Calculated properties

crystal; symmetry; case; method; remark; result
CaPtSn; P31m; Zn substitutional on Sn (ZnSn), 1 in 9; rev-vdW-DF2; -; electronic DOS in a window of about ±0.4 eV centered on the Fermi energy 0.474 states/eV per atom
Ti4MoN4; I4/m; -; PET-OMat-S (machine-learned potential); -; ΔEf -1.49 eV/atom
hexagonal SnTi3 (10-10); -; 5.1 Å film; BEEF-vdW; doubtful: it includes the strain energy of another functional's geometry; surface formation energy 1.57 J/m2
BiCsSn (11-20); P63mc; 9.2 Å film; HSE06 hybrid DFT; -; ionization potential 3.53 eV
AlSb3Zr5; P63/mcm; -; DFT-LDA; -; electronic DOS in a window of about ±0.4 eV centered on the Fermi energy 0.487 states/eV per atom
Pt2Pd4In; C2/m; (110) surface, 10.7 Å film; r2SCAN+SOC; -; electronic DOS in a window of about ±0.2 eV centered on the Fermi energy 1.064 states/eV per atom
Bi4Cu4Hf2O8S3Se; Amm2; -; SevenNet-l3i5 (machine-learned potential); -; ω_max(Γ) of the simulation cell 600.1 1/cm
BiInMgSn; -; (110)-cut slab, about 7 Å thick (on the ordered crystal's own axes), with Tl for the outermost In; DFT (PBEsol); doubtful; electronic DOS in a window of about ±0.2 eV centered on the Fermi energy 0.518 states/eV per atom
MoNb4Ta3; Im-3m; -; PET-OMat-S (machine-learned potential); -; "Hill-averaged shear modulus GH 19.36 GPa; Young's modulus (Voigt–Reuss–Hill average) 56.12 GPa; elastic stiffness c11 243.7 GPa; elastic stiffness c12 155.7 GPa; elastic stiffness c44 10.34 GPa; ω_max(Γ) of the simulation cell 205.9 1/cm"
C15 Co2Zr; -; W substitutional on Zr (WZr), 1 in 8; DFT (PBEsol); -; electronic DOS in a window of about ±0.4 eV centered on the Fermi energy 1.330 states/eV per atom
Ge2LaRhZn; I-4m2; neutral Ge vacancy (VGe), 25-atom cell, from the pure elements; r2SCAN+SOC; doubtful: it includes the strain energy of another functional's geometry; formation energy 1.62 eV
Ga4S7Sn; Pc; -; PET-OMat-S (machine-learned potential); -; ΔEf -0.65 eV/atom